Computed values

With HISS, we obtain for N replacing O near the interface of an amorphous HfO2 layer on amorphous In2O3 (5.5 Å into the amorphous In2O3 from interface 1) (remark: one site in one model; shallow levels aren't counted; includes a wider rearrangement of the stack; a more oxidized form may be more stable) a stable charge across the gap of amorphous In2O3 of 5 e.